Simulation summary

Nb2CuZn2Al in C2/m / r2SCAN meta-GGA / formation energy per atom: -0.29 eV atom⁻¹
CsHf₁₆C₁₂Sb₈ in P3̄m1 / r2SCAN+rVV10 / formation energy per atom: -0.93 eV atom⁻¹
BaBiO₃ in R3 / r2SCAN meta-GGA / formation energy per atom: -1.90 eV atom⁻¹
La₃Ge₂ in R3̄ / DFT (PBEsol) / formation energy per atom: -0.74 eV atom⁻¹
CsAsSe₂ in P2₁/c / r2SCAN meta-GGA / formation energy per atom: -0.76 eV atom⁻¹
tetragonal BaNi₂As₂ in I4/mmm / r2SCAN meta-GGA / formation energy per atom: -0.75 eV atom⁻¹
KAl₃Ge in P4/nmm / r2SCAN+rVV10 / formation energy per atom: -0.08 eV atom⁻¹
Ni₂InSn₂Sb in R3̄m / DFT (PBEsol) / formation energy per atom: -0.19 eV atom⁻¹